Simulation summary

| formula | functional | remark | penetration barrier through the sheet from the landing site [eV] |
|---|---|---|---|
| one Bi atom on free-standing graphene with a six-atom hole (one ring) whose 6 rim atoms are replaced by O | r2SCAN+rVV10 | not checked against measurements; the top is a crossing of two electronic states | 1.36 |